Calculations on the monoclinic CoTh₃Te₂(131) surface (C2/m, No. 12) (treated as non-magnetic) with r²SCAN yield an E_surf of 0.8 J/m². With r²SCAN, we obtain for the orthorhombic Sc₃Ir₄Al(112) surface (Pmmm, No. 47) an E_surf of 2.0 J/m². Calculations on the Sb_Mg defect in tetragonal Mg₂CdZnSe₄ (I4̄2m, No. 121) with the study of a defect in HSE06 (with r2SCAN+rVV10's lattice and size correction) yield a donor ionisation energy EC − ED calculated with HSE06 of 0.60 eV, a defect acceptor ionization energy EA − EV calculated with HSE06 of 2.59 eV and a HSE06 depth of the defect's deepest level from the nearer band edge of 0.60 eV. Calculations on tetragonal Cd₄BeTe₅ (I4̄, No. 82) with the study of doping limits (r2SCAN+rVV10, against HSE06's band edges) yield a CBM energy minus n-type Fermi-level pinning energy of 0.195 eV and an E_pin(p-type) − E_VBM of -0.37 eV. Calculations on hexagonal Y₂Fe₅Ni₃B₂ (P6mm, No. 183) with r²SCAN yield a rigidity modulus of 86 GPa and a Young's modulus of 218 GPa. Calculations on rhombohedral Rb₂TiW₃O₁₂ (R3̄m, No. 166) with an optimally tuned hybrid (PBE-based, with a spin-orbit correction) yield an excess of the minimum direct energy gap over Eg as predicted by the optimally tuned hybrid of 0.09 eV. With HSE, we obtain for tetragonal CaAl₂SiN₄ (I4̄2m, No. 121) a V/N of 11 Å^3/atom. With derived from HSE06, and from the study of doping limits (r2SCAN, against HSE06's band edges), we obtain for orthorhombic BaYCuSe₃ (Cmcm, No. 63) a doping-limit window width of 1.78 eV. With a search for surface states (r2SCAN+rVV10), we obtain for orthorhombic ordered CdTe₀.₂₅Se₀.₇₅ (Pmm2, No. 25) (remark: may differ on a face or cut of like energy) a theoretical intrusion of empty surface bands into the bulk gap of 0.00 eV, a theoretical band gap narrowing due to occupied surface states of 0.04 eV and a theoretical total extent of surface states into the band gap of 0.04 eV. Calculations on orthorhombic Be₃₆(CAsN)(CN₂)₃₅ (Fmm2, No. 42) with r²SCAN yield a heat of formation of -0.5 eV per atom. Calculations on rhombohedral Na₈ZrO₆ (R3̄, No. 148) with r²SCAN yield a rigidity modulus of 36 GPa and a Young's modulus of 93 GPa. With r²SCAN, we obtain for orthorhombic Rb₅DyO₄ (Pbca, No. 61) a V/N of 25 Å^3/atom.